Calculations on K$_2$AuH$_5$ (space group I4mm) with r²SCAN + spin-orbit coupling yield a spin splitting of the valence band of 35 meV, a spin-orbit-induced spin splitting in the conduction band of 0.00 meV and a spin-splitting coefficient α$_{CB}$ of 0.13 eV Å.
Calculations on YAuO$_3$ (space group P2$_1$/m) with r²SCAN + spin-orbit coupling yield a spin splitting of the valence band of 0.00 meV, a spin-splitting coefficient α$_{VB}$ of 0.00 eV Å, a spin-orbit-induced spin splitting in the conduction band of 0.00 meV and a spin-splitting coefficient α$_{CB}$ of 0.00 eV Å.
Calculations on Fr$_2$NaLaCl$_6$ (space group Fm$\bar{3}$m) with r²SCAN + spin-orbit coupling yield a spin splitting of the valence band of 0.00 meV, a spin-splitting coefficient α$_{VB}$ of 0.00 eV Å, a spin-orbit-induced spin splitting in the conduction band of 0.00 meV and a spin-splitting coefficient α$_{CB}$ of 0.00 eV Å.
With r²SCAN + spin-orbit coupling, we obtain for Rb$_3$LaCl$_6$ (space group R$\bar{3}$) a spin splitting of the valence band of 0.00 meV, a spin-splitting coefficient α$_{VB}$ of 0.00 eV Å, a spin-orbit-induced spin splitting in the conduction band of 0.00 meV and a spin-splitting coefficient α$_{CB}$ of 0.00 eV Å.
With r²SCAN + spin-orbit coupling, we obtain for Na$_4$MnN$_3$ (space group C2/c) a spin splitting of the valence band of 0.00 meV, a spin-splitting coefficient α$_{VB}$ of 0.00 eV Å, a spin-orbit-induced spin splitting in the conduction band of 0.00 meV and a spin-splitting coefficient α$_{CB}$ of 0.00 eV Å.
With r²SCAN + spin-orbit coupling, we obtain for RbAlSiO$_4$ (space group Pna2$_1$) a spin splitting of the valence band of 0.00 meV and a spin-orbit-induced spin splitting in the conduction band of 0.00 meV.
With r²SCAN + spin-orbit coupling, we obtain for C$_{26}$H$_{26}$N$_2$S$_4$ (space group P1) a spin splitting of the valence band of 0.00 meV and a spin-orbit-induced spin splitting in the conduction band of 0.00 meV.
With r²SCAN + spin-orbit coupling, we obtain for K2TeCl4 (space group I4/mmm) a spin splitting of the valence band of 0.00 meV, a spin-splitting coefficient α$_{VB}$ of 0.00 eV Å, a spin-orbit-induced spin splitting in the conduction band of 0.00 meV and a spin-splitting coefficient α$_{CB}$ of 0.00 eV Å.
Calculations on C$_{10}$S$_2$Cl$_6$ (space group Pc) with r²SCAN + spin-orbit coupling yield a spin splitting of the valence band of 1 meV and a spin-orbit-induced spin splitting in the conduction band of 0.00 meV.
With r²SCAN + spin-orbit coupling, we obtain for CaGa$_4$O$_7$ (space group Pmn2$_1$) a spin splitting of the valence band of 1 meV and a spin-orbit-induced spin splitting in the conduction band of 0.00 meV.
With r²SCAN + spin-orbit coupling, we obtain for Mg$_2$Pt$_3$O$_8$ (space group R$\bar{3}$m) a spin splitting of the valence band of 0.00 meV, a spin-splitting coefficient α$_{VB}$ of 0.00 eV Å, a spin-orbit-induced spin splitting in the conduction band of 0.00 meV and a spin-splitting coefficient α$_{CB}$ of 0.00 eV Å.
With r²SCAN + spin-orbit coupling, we obtain for InF (indium monofluoride) (space group Pbcm) a spin splitting of the valence band of 0.00 meV, a spin-splitting coefficient α$_{VB}$ of 0.00 eV Å, a spin-orbit-induced spin splitting in the conduction band of 0.00 meV and a spin-splitting coefficient α$_{CB}$ of 0.00 eV Å.
With r²SCAN + spin-orbit coupling, we obtain for RbSnF5 (space group C2/c) a spin splitting of the valence band of 0.00 meV, a spin-splitting coefficient α$_{VB}$ of 0.00 eV Å, a spin-orbit-induced spin splitting in the conduction band of 0.00 meV and a spin-splitting coefficient α$_{CB}$ of 0.00 eV Å.
Calculations on InGeTaO$_6$ (space group P$\bar{3}$1c) with r²SCAN + spin-orbit coupling yield a spin splitting of the valence band of 0.00 meV, a spin-splitting coefficient α$_{VB}$ of 0.00 eV Å, a spin-orbit-induced spin splitting in the conduction band of 0.00 meV and a spin-splitting coefficient α$_{CB}$ of 0.00 eV Å.
With r²SCAN + spin-orbit coupling, we obtain for Bi2MgHfO6 (space group P21/c) a spin splitting of the valence band of 0.00 meV, a spin-splitting coefficient α$_{VB}$ of 0.00 eV Å, a spin-orbit-induced spin splitting in the conduction band of 0.00 meV and a spin-splitting coefficient α$_{CB}$ of 0.00 eV Å.
With r²SCAN + spin-orbit coupling, we obtain for CaSnSe$_2$ (space group P4/nmm) a spin splitting of the valence band of 0.00 meV, a spin-splitting coefficient α$_{VB}$ of 0.00 eV Å, a spin-orbit-induced spin splitting in the conduction band of 0.00 meV and a spin-splitting coefficient α$_{CB}$ of 0.00 eV Å.
With r²SCAN + spin-orbit coupling, we obtain for PSeS3 (space group P21/c) a spin splitting of the valence band of 0.00 meV, a spin-splitting coefficient α$_{VB}$ of 0.00 eV Å, a spin-orbit-induced spin splitting in the conduction band of 0.00 meV and a spin-splitting coefficient α$_{CB}$ of 0.00 eV Å.
With r²SCAN + spin-orbit coupling, we obtain for Li$_2$AgAlF$_6$ (space group R3) a spin splitting of the valence band of 14 meV, a spin-splitting coefficient α$_{VB}$ of 0.07 eV Å and a spin-orbit-induced spin splitting in the conduction band of 0.00 meV.
Calculations on Na$_3$NbS$_4$ (space group Fdd2) with r²SCAN + spin-orbit coupling yield a spin splitting of the valence band of 2 meV and a spin-orbit-induced spin splitting in the conduction band of 0.00 meV.
With r²SCAN + spin-orbit coupling, we obtain for Cs$_2$Y$_2$ZrSe$_6$ (space group C2/m) a spin splitting of the valence band of 0.00 meV, a spin-splitting coefficient α$_{VB}$ of 0.00 eV Å, a spin-orbit-induced spin splitting in the conduction band of 0.00 meV and a spin-splitting coefficient α$_{CB}$ of 0.00 eV Å.
With r²SCAN + spin-orbit coupling, we obtain for K$_2$CuP (space group Cmcm) a spin splitting of the valence band of 0.00 meV, a spin-splitting coefficient α$_{VB}$ of 0.00 eV Å, a spin-orbit-induced spin splitting in the conduction band of 0.00 meV and a spin-splitting coefficient α$_{CB}$ of 0.00 eV Å.
With r²SCAN + spin-orbit coupling, we obtain for TlZnInS$_3$ (space group P2$_1$/m) a spin splitting of the valence band of 0.00 meV, a spin-splitting coefficient α$_{VB}$ of 0.00 eV Å, a spin-orbit-induced spin splitting in the conduction band of 0.00 meV and a spin-splitting coefficient α$_{CB}$ of 0.00 eV Å.
With r²SCAN + spin-orbit coupling, we obtain for Fr$_2$NaGaCl$_6$ (space group Fm$\bar{3}$m) a spin splitting of the valence band of 0.00 meV, a spin-splitting coefficient α$_{VB}$ of 0.00 eV Å, a spin-orbit-induced spin splitting in the conduction band of 0.00 meV and a spin-splitting coefficient α$_{CB}$ of 0.00 eV Å.
Calculations on BaScNpO$_6$ (space group P$\bar{3}$1c) with r²SCAN + spin-orbit coupling yield a spin splitting of the valence band of 0.00 meV, a spin-splitting coefficient α$_{VB}$ of 0.00 eV Å, a spin-orbit-induced spin splitting in the conduction band of 0.00 meV and a spin-splitting coefficient α$_{CB}$ of 0.00 eV Å.